Calculated properties

With DFT-PBEsol, we obtain for a lone Cu adatom at a step of Nb(110) whose edge runs along a close-packed row a first-neighbor distance to Nb at the foot of the step of 2.48 Å, a Bader atomic charge at the step foot of -0.53 e and a magnitude of the Hirshfeld spin moment at the step's foot of 0.00 Bohr magnetons.